We ran r2SCAN+rVV10 on Ga₄Na (I4/mmm, No. 139) and found that its E_form is -0.18 eV per atom.
We ran DD-r2SCANH with spin-orbit coupling on double perovskite UMgBa₂O₆ and found that its calculated band gap is 4.56 eV.
We ran r2SCAN, against HSE06's band edges on a Cu interstitial (Cuᵢ) in thoreaulite (Ta₂SnO₆) (remark: with a trapped carrier that spread in a larger cell) and found that its depth of the donor charge transition level from the CBM is 0.15 eV.
When MoZrSb₄(201̄) surface (Cm, No. 8) is calculated with RPBE, the energy of adsorption of CO (GGA-RPBE) is -1.01 eV.
We ran Boltzmann equation in r2SCAN+rVV10 on Y₂Te₃ (Fddd, No. 70) (temperature: 300) and found that its direction-averaged lattice contribution to the thermal conductivity at 300 K from Boltzmann transport theory at the r2SCAN level is 2.89 W/(m K), its smallest principal value of the lattice thermal conductivity tensor at 300 K from the Boltzmann transport equation with r²SCAN is 2.75 W/(m K), its anisotropy factor κ_lat(max)/κ_lat(min) at T = 300 K from the BTE with the r2SCAN meta-GGA is 1.13, its mean fractional phonon linewidth at T = 300 K from r²SCAN Boltzmann transport calculations is 0.99 % and its off-diagonal share of the lattice thermal conductivity at 300 K from r2SCAN Boltzmann transport is 6.12 %.
We ran r2SCAN+rVV10 on TaAlO₄(001) surface (C2/m, No. 12) and found that its valence band maximum below the vacuum level is 7.18 eV.
We ran r2SCAN on B2 IrAl (Pm-3m) and found that its incompressibility is 253 GPa.
We ran r2SCAN+rVV10 on InAsSe (Pm) and found that its calculated band gap is 1.06 eV.
We ran r2SCAN on stannite Cu2HgSiTe4 (I-42m) and found that its incompressibility is 54 GPa.
We ran r2SCAN on the (201) surface of LaPd2Au (P4/mmm) and found that its surface energy per unit area is 0.97 J/m^2.
We ran a search for surface states (r2SCAN) on InCd₂AgS₄ (Cm, No. 8) and found that its calculated band gap of the surface at the semilocal level is 0.61 eV.
We ran r2SCAN+rVV10 on Pb₃SrS₄(110) surface (Cmmm, No. 65) and found that its surface energy per unit area is 0.49 J/m^2.
When MoK₂F₅ (P2₁2₁2₁, No. 19) is calculated with r2SCAN+U, the Wulff-averaged surface energy is 0.36 J/m^2, the fractional area of the dominant set of symmetry-equivalent faces on the Wulff polyhedron is 34 %, the particle flatness (Wulff model) is 1.05, the elongation of the Wulff shape is 1.52, the sphericity Ψ of the equilibrium particle shape is 0.90 and the E_f of a 5 nm nanoparticle is -2.925 eV per atom.
We ran r2SCAN on AgNiSc₂(102) surface (P4/mmm, No. 123) (no spin) and found that its surface energy per unit area is 1.22 J/m^2.
We ran r2SCAN+rVV10 on Ta₂Zn₃O₈ (C2/c, No. 15) and found that its mass density is 7.23 g/cm³, its energy above the lowest-energy combination of other phases is 9 meV atom⁻¹ and its cohesive energy per atom is 5.86 eV per atom.
When ordered MgTe₀.₇₅S₀.₂₅ (Pmm2, No. 25) is calculated with r2SCAN+rVV10 (remark: without LO-TO splitting), the ω_max(Γ) is 325 cm-1.
When the (10-12) surface of Hf2Ni3Si (P63/mmc) is calculated with r2SCAN (remark: on (10−12), with the saddle 0.95 eV below the gas), the H₂O dissociation barrier starting from the gas-phase molecule at the r2SCAN level is 0.00 eV.
We ran RPA, on RPBE's structures on CuNbSi₂(112) surface (P4/nmm, No. 129) (sites: 1) and found that its RPA adsorption energy of CO is -1.17 eV.
We ran r2SCAN on MnCl₂ (P3̄m1, No. 164) and found that its modulus of rigidity (G) is 9 GPa and its modulus of elasticity is 22 GPa.
When HgPd₁₂Th₃ (P4/mmm, No. 123) is calculated with r2SCAN, the magnetic moment per atom is 0.00 μB/atom.
When CuK₂P (Cmcm, No. 63) is calculated with an optimally tuned hybrid with spin-orbit coupling, the calculated band gap is 2.25 eV.
When ordered Mg₀.₈Cd₀.₂Te (P3m1, No. 156) is calculated with DD-r2SCANH with spin-orbit coupling, the calculated band gap is 2.82 eV.
When La3Pt2 (R-3) is calculated with r2SCAN+rVV10, the mass density is 9.74 g/cm³, the energy above the lowest-energy combination of other phases is 2 meV atom⁻¹, the cohesive energy per atom is 5.98 eV per atom and the N(E_F) is 0.89 per eV per atom.
When Ge₂Sb₂Se₅ (P3̄m1, No. 164) (compare: mixture) is calculated with BEEF-vdW (remark: relaxed again to a volume 10% larger than its try's), the formation energy calculated with the BEEF-vdW functional is -0.233 eV per atom, the BEEF-vdW ensemble standard deviation of the formation energy is 0.048 eV per atom, the ensemble error estimate for the energy with respect to the mixture of competing phases is 28 meV atom⁻¹ and the share of ensemble functionals that energetically favor it over the mixture of competing phases is 19 %.
We ran r2SCAN+U on W₂Gd₂O₉ (P2₁/c, No. 14) and found that its E_form is -2.94 eV per atom. In experiments on it, the formation enthalpy is -3795 kJ/mol (298 K).
When orthorhombic RuMoP is calculated with a calculation of the electrons' pair interaction (RPA screening on LDA's bands), the screened Coulomb parameter N(E_F)⟨W⟩_FS is 0.34.
We ran r2SCAN+rVV10 on CsAsSe₂ (P2₁/c, No. 14) and found that its E_form is -0.76 eV per atom.
When NbHfB₂ (Amm2, No. 38) is calculated with r2SCAN+rVV10, the E_form is -0.84 eV per atom.
When Hf₅MgN₆(021) surface (C2/m, No. 12) (sites: 1) is calculated with RPA, on RPBE's structures, the H adsorption energy (RPA) is -1.43 eV.
When chalcopyrite CdGeAs₂(110) surface is calculated with r2SCAN+rVV10, the valence band maximum below the vacuum level is 5.25 eV.
We ran HSE06 on Bi₇AgGe₈Te₂₀ (P1, No. 1) and found that its calculated band gap is 0.00 eV.
When AgIn2SbTe2 (I-4m2) is calculated with HSE06+D3, the magnetic moment per atom is 0.00 μB/atom.